Computed values

PBEsol gives S substituting for F in OsRb2F2Br4 (C2/m, monoclinic) (1 in 8) a net spin magnetic moment per cell of 7 Bohr magnetons and a highest spin moment of any atom of 1.062 Bohr magnetons. PBEsol gives a neutral Co-on-Li antisite defect in sodium lithium cobalt hydride Na2LiCoH6 (P-3m1, trigonal) (60-atom cell) a net spin magnetic moment per cell of 2 Bohr magnetons and a highest spin moment of any atom of 1.383 Bohr magnetons. LDA predicts that a neutral P-site vacancy (site 3 of 4) in In8P4As3Sb (P3m1, trigonal) (48-atom cell) (remark: doubtful) has a net spin magnetic moment per cell of 0.000 Bohr magnetons and a highest spin moment of any atom of 0.000 Bohr magnetons. vdW-DF2 predicts that a neutral Ga-site vacancy (site 2 of 7) in Ga7P3AsSb3 (P1, triclinic) (42-atom cell) (remark: doubtful) has a net spin magnetic moment per cell of 0.069 Bohr magnetons and a highest spin moment of any atom of 0.006 Bohr magnetons. PBEsol gives Mg substituting for In (site 4 of 5) in GaIn5P2Sb4 (Pmm2, orthorhombic) (1 in 10) (remark: doubtful) a net spin magnetic moment per cell of 0.109 Bohr magnetons and a highest spin moment of any atom of 0.023 Bohr magnetons. PBEsol gives a neutral Cs interstitial in CsPbBiCl6 (P312) (27-atom cell) (remark: doubtful) a net spin magnetic moment per cell of 0.247 Bohr magnetons and a highest spin moment of any atom of 0.021 Bohr magnetons. r²SCAN+rVV10 predicts that Ag substituting for Si (site 1 of 2) in silicon dioxide (Ibam, orthorhombic) (1 in 18) has a net spin magnetic moment per cell of 1 Bohr magnetons and a highest spin moment of any atom of 0.168 Bohr magnetons. PBEsol gives Hg substituting for Ga in gallium aluminum nitride GaAl4N5 (I4/m, tetragonal) (1 in 4) (remark: doubtful: the moment doesn't fit the electron count, so bands are partly filled on this k-mesh) a net spin magnetic moment per cell of 0.629 Bohr magnetons and a highest spin moment of any atom of 0.101 Bohr magnetons. HSE06 gives Sb substituting for Te (next to 3 Cd and 1 Zn) in Zn4CdSe2Te3 (Cm, monoclinic) (1 in 9) (remark: doubtful) a net spin magnetic moment per cell of 0.000 Bohr magnetons and a highest spin moment of any atom of 0.000 Bohr magnetons. r2SCAN gives Br substituting for Se (site 2 of 2) in Pb8S3Se4Te (P4/mmm, tetragonal) (1 in 8) (remark: doubtful) a net spin magnetic moment per cell of 0.239 Bohr magnetons and a highest spin moment of any atom of 0.031 Bohr magnetons. rVV10 gives P substituting for Se (site 1 of 4) in In3Se2S (P3m1, trigonal) (1 in 12) (remark: doubtful) a net spin magnetic moment per cell of 0.333 Bohr magnetons and a highest spin moment of any atom of 0.067 Bohr magnetons. r2SCAN gives a neutral F-site vacancy (site 3 of 3) in monoclinic sodium aluminum fluoride (40-atom cell) a net spin magnetic moment per cell of 1 Bohr magnetons and a highest spin moment of any atom of 0.055 Bohr magnetons. r2SCAN predicts that Se substituting for Br (next to 1 Fe) in cesium iron bromide Cs3FeBr5 (I4/mcm, tetragonal) (1 in 20) has a net spin magnetic moment per cell of 17 Bohr magnetons and a highest spin moment of any atom of 3.705 Bohr magnetons. r2SCAN predicts that a neutral Al-site vacancy (site 2 of 3) in indium gallium aluminum nitride InGa4Al3N8 (Cm, monoclinic) (32-atom cell) has a net spin magnetic moment per cell of 3 Bohr magnetons and a highest spin moment of any atom of 0.644 Bohr magnetons. PBEsol gives a neutral Ta-site vacancy in anatase-type TaNO (30-atom cell) a net spin magnetic moment per cell of 3 Bohr magnetons and a highest spin moment of any atom of 1.205 Bohr magnetons. MN15-L gives a neutral La-site vacancy (site 2 of 2) in sodium lanthanum tantalum oxide NaLa2TaO6 (R3, rhombohedral) (30-atom cell) a net spin magnetic moment per cell of 3 Bohr magnetons and a highest spin moment of any atom of 0.378 Bohr magnetons. AM05 gives a neutral Ge vacancy (site 2 of 7) in Ge7Si (Pm) (32-atom cell) (remark: doubtful: the moment doesn't fit the electron count, so bands are partly filled on this k-mesh) a net spin magnetic moment per cell of 0.515 Bohr magnetons and a highest spin moment of any atom of 0.094 Bohr magnetons. r²SCAN+D3(BJ) predicts that Hf substituting for Mg in wurtzite magnesium telluride (1 in 18) has a net spin magnetic moment per cell of 2 Bohr magnetons and a highest spin moment of any atom of 1.135 Bohr magnetons. AM05 predicts that Te substituting for Cl in sodium indium chloride Na3InCl6 (R-3, rhombohedral) (1 in 18) has a net spin magnetic moment per cell of 1 Bohr magnetons and a highest spin moment of any atom of 0.453 Bohr magnetons. r²SCAN+D3(BJ)-ATM predicts that W substituting for Al in rhombohedral perovskite LAO (1 in 8) has a net spin magnetic moment per cell of 3 Bohr magnetons. PBEsol predicts that Zr substituting for Cu in chalcopyrite copper gallium disulfide (1 in 8) (remark: doubtful: the moment doesn't fit the electron count, so bands are partly filled on this k-mesh) has a net spin magnetic moment per cell of 1.609 Bohr magnetons and a highest spin moment of any atom of 0.448 Bohr magnetons. PBEsol gives a neutral S interstitial in La3CrAlS7 (P63) (24-atom cell) (remark: doubtful: the moment doesn't fit the electron count, so bands are partly filled on this k-mesh) a net spin magnetic moment per cell of 6.5 Bohr magnetons and a highest spin moment of any atom of 2.698 Bohr magnetons. r²SCANh gives La substituting for Hf (site 1 of 2) in hafnium tin sulfide Hf3SnS8 (P2/m, monoclinic) (1 in 6) (remark: doubtful) a net spin magnetic moment per cell of 0.500 Bohr magnetons and a highest spin moment of any atom of 0.174 Bohr magnetons. optPBE-vdW predicts that a neutral Cs vacancy (11-fold site) in Cs3MnI5 (I4/mcm) (36-atom cell) has a net spin magnetic moment per cell of 19 Bohr magnetons and a highest spin moment of any atom of 4.204 Bohr magnetons.